CsPbI3 (P4/mbm): calculated and measured properties

### Lattice constant c
| source | value | notes |
|---|---|---|
| GGA-PBE | 6.508 Å | calculated |
| r²SCAN | 6.464 Å | calculated |
| GGA-PBEsol | 6.369 Å | calculated |
| measured | 6.299 Å | β, tetragonal perovskite, high-temperature phase |

### Lattice constant a
| source | value | notes |
|---|---|---|
| GGA-PBEsol | 8.591 Å | calculated |
| r²SCAN | 8.75 Å | calculated |
| GGA-PBE | 8.834 Å | calculated |
| measured | 8.827 Å | β, tetragonal perovskite, high-temperature phase |